Computed values

* RuAl [Pm-3m], free-standing 1.81 nm thick (111) film, 21 atomic layers, both faces Al-terminated, 300 K, current along [10-1]: RPBE on rescaled r²SCAN geometries (remark: not checked against measurements) ballistic Landauer conductance per unit width at μ − EF = -0.2 eV 20.7 G₀/nm, ballistic Landauer conductance per unit width at μ − EF = -0.1 eV 20.6 G₀/nm, ballistic Landauer conductance per unit width at μ − EF = +0.1 eV 17.5 G₀/nm, ballistic Landauer conductance per unit width at μ − EF = +0.2 eV 15.3 G₀/nm
* MoO₂Cl₂ adsorbed on Mo(110) already carrying 10.7 NH adsorbates per square nanometre, in-plane cell area 1.12 nm²: rev-vdW-DF2 (remark: this method missed its lab check on clean surfaces; the layer rearranges into a higher form than its reference, and a lower one may exist; it may split as it lands) E_ads − E_ads(clean surface), positive if weaker 2.26 eV
* HCl adsorbed on a free monolayer of MoS2, with one top S in 16 missing, coverage 0.72 per nm², intact: r²SCAN+rVV10 adsorbate net charge from Bader analysis -0.05 e, VL shift upon adsorption 0.21 eV
* sapphire (Al₂O₃), Au_Al, q = -2, Au relaxed off-site, no electron–phonon scattering, defect density 1e20 cm⁻³, isotropic average: r²SCAN + T-matrix and Boltzmann transport (remark: this method missed its lab check on dopants that give free carriers) κ_lat at 300 K with the defects modeled as pure mass disorder 27.6 W m-1 K-1
* initially bare bixbyite In2O3(111), after replacing 1.7 O per nm² by S, reaction O(surface) + H2S(g) → S(surface) + H2O(g), surface area of 1.78 nm² per cell: RPBE//r²SCAN+rVV10 (remark: not checked against measurements) mean energy change of the reaction on going from zero to this coverage -1.11 eV, average reaction energy from 0.6 per nm² to this coverage -1.11 eV
* interstitially incorporated B in amorphous WN, relaxation started from the biggest holes in the network, averaged over sites: DFT (r2SCAN) (remark: this method missed its lab check; a learned potential made the glass; the glass settled further at some sites; single hops understate the barrier to diffusion) smallest single-jump activation barrier 1.51 eV, E_sol(TS) of the lowest-barrier hop, ref. bulk B 1.59 eV
* SiH₄ on (2×1) Si₀.₅Ge₀.₅(100) with the dimer dangling bonds saturated by chlorine, one Cl per dimer atom, undissociated, 0.82 molecules/nm²: r²SCAN+rVV10 in VASP (remark: not checked against measurements; one random arrangement of the alloy) ΔE_ads (negative means binding) -0.14 eV
* HCOOH adsorbed on Co(0001), with a full layer of H in fcc hollows, coverage 1.19 per nm², intact: r²SCAN+rVV10 (remark: at best metastable, as a reacted form is lower in r2SCAN+rVV10) adsorbate net charge from Bader analysis -0.02 e, work function change upon adsorption -0.16 eV, modulus of the adsorbate's Hirshfeld-projected spin magnetic moment 0.00 μB